Formula & Case & Functional & Remark & Gibbs energy of the product complex relative to the separated reactants (25 °C) [kJ/mol] \\
\hline
NH$_{3}$-promoted aqueous hydrolysis of the Si-Si bond of SiHF$_{2}$-SiH$_{3}$ (Si cluster model) & 3 further explicit waters, etchant at 1 mol/L, associative path & r²SCAN-D4/SMD//B3LYP-D4 & this method missed its lab check & -138.2 \\
rupture of the Si-N bond of Si(NHSiH$_{3}$)$_{2}$(NH$_{2}$)-NH$_{2}$ (cluster model of silicon nitride) in aqueous solution by the anion HO$_{2}$⁻ with its O-O bond kept & 3 further explicit waters, etchant at 1 mol/L, associative path & ωB97M-V/C-PCM//B3LYP-D4 & this method missed its lab check & -41.1 \\
the aqueous cleavage of the Mo-O bond of MoO2(OH)-OMoO2OH (a cluster model of MoO3) by H3PO4 & no further explicit waters, etchant at 1 mol/L, a path on which the metal first binds the new group & LC-ωPBE-D3(BJ)/SMD//B3LYP-D4 & this method missed its lab check; includes the metal's uptake of water; the metal may hold too few waters; forms with a further bridge, which can be much lower, were left out & 7.4 \\
the aqueous cleavage of the Y-O bond of Y(OH)2(H2O)-OSi(OH)3 (a cluster model of a silicate of Y) by HCl & 3 further explicit waters, etchant at 1 mol/L, its parts already together, a path on which the metal first binds the new group & r²SCAN-D4/SMD//B3LYP-D4 & this method missed its lab check; includes the metal's uptake of water; the metal may hold too few waters; forms with a further bridge, which can be much lower, were left out & -84.8 \\
aqueous Sn–N bond cleavage by H$_{2}$O$_{2}$ (O–O bond intact) in the SnF$_{3}$-NHSn(OH)$_{3}$ cluster model of an oxidized tin nitride surface & 3 further explicit waters, etchant at 1 mol/L, a path on which the metal first binds the new group & PBE0-D3(BJ)/SMD//B3LYP-D4 & this method missed its lab check; includes the metal's uptake of water; the metal may hold too few waters; forms with a further bridge, which can be much lower, were left out & -162.8 \\
the aqueous cleavage of the Si-Ge bond of Si(GeH3)(OH)2-GeH3 (a cluster model of SiGe) by HF2⁻ & 6 further explicit waters, etchant at 1 mol/L, associative path & LC-ωPBE-D3(BJ)/SMD//B3LYP-D4 & this method missed its lab check & -75.6 \\
aqueous cleavage of the Si-O bond of SiF-O at a corner of the cube Si8O12, whose other corners bear H (a cluster model of SiO2) by HF & 3 further explicit waters, etchant at 1 mol/L, associative path & ωB97M-V/SMD//B3LYP-D4 & this method missed its lab check & 25.7 \\
aqueous Zr(OH)$_{3}$-OZr(OH)$_{3}$ + F⁻ reaction (Zr–O cleavage, ZrO$_{2}$ cluster model) & 1 further explicit water, etchant at 1 mol/L, a path on which the metal first binds the new group & LC-ωPBE-D3(BJ)/SMD//B3LYP-D4 & this method missed its lab check; includes the metal's uptake of water; the metal may hold too few waters; with so few waters the separated reactants lie too high, so the etchant seems too reactive; forms with a further bridge, which can be much lower, were left out & -34.8 \\
the aqueous cleavage of the Ga-N bond of Ga(OH)F(H2O)-NHGa(OH)2(H2O) (a cluster model of GaN) by HF2⁻ & 3 further explicit waters, etchant at 1 mol/L, a path on which the metal first binds the new group & PBE0-D3(BJ)/SMD//B3LYP-D4 & this method missed its lab check; includes the metal's uptake of water; the metal may hold too few waters; forms with a further bridge, which can be much lower, were left out & -34.6 \\
Si–Ge scission in SiGe by F⁻(aq) with NH$_{4}$⁺(aq) (cluster model: SiH$_{3}$-GeH$_{3}$) & 3 further explicit waters, etchant at 1 mol/L, its parts already together, associative path & PBE0-D3(BJ)/SMD//B3LYP-D4 & this method missed its lab check & -5.5 \\
wet-etch step in which aqueous HF$_{2}$⁻ and NH$_{4}$⁺ together break the Sn-O bond of the SnO$_{2}$ model Sn(OH)$_{3}$-OSn(OH)$_{3}$ & 3 further explicit waters, etchant at 1 mol/L, its parts already together, a path on which the metal first binds the new group & ωB97M-V/C-PCM//B3LYP-D4 & this method missed its lab check; includes the metal's uptake of water; the metal may hold too few waters; forms with a further bridge, which can be much lower, were left out & -134.5 \\
Si–Ge scission in SiGe by F⁻(aq) with NH$_{4}$⁺(aq) (cluster model: SiH$_{2}$(GeH$_{3}$)-GeH$_{3}$) & 3 further explicit waters, etchant at 1 mol/L, its parts already together, associative path & LC-ωPBE-D3(BJ)/SMD//B3LYP-D4 & this method missed its lab check & -3.9 \\
the aqueous cleavage of the Si-Si bond of Si(SiH3)(OH)2-SiH3 (a cluster model of silicon) by OH⁻ & 2 further explicit waters, etchant at 1 mol/L, associative path & ωB97M-V/SMD//B3LYP-D4 & this method missed its lab check & -137.1 \\
aqueous cleavage of the Si-Sb bond of SiF3-SbH2 (a cluster model of antimony-doped silicon) by water & 3 further explicit waters, in pure water, associative path & r²SCAN-D4/SMD//B3LYP-D4 & this method missed its lab check & -65.8 \\
the aqueous cleavage of the Sn-O bond of Sn(OH)3-OSn(OH)3 (a cluster model of SnO2) by OH⁻ & 6 further explicit waters, etchant at 1 mol/L, hydrolysis & r²SCAN-D4/SMD//B3LYP-D4 & this method missed its lab check; includes the metal's uptake of water; the metal may hold too few waters; forms with a further bridge, which can be much lower, were left out & -159.6 \\
water-induced Si–Ge bond scission in aqueous Si(GeH$_{3}$)(OH)F-GeH$_{3}$ (a molecular model of SiGe) & 3 further explicit waters, in pure water, associative path & ωB97M-V/C-PCM//B3LYP-D4 & this method missed its lab check & -83.0 \\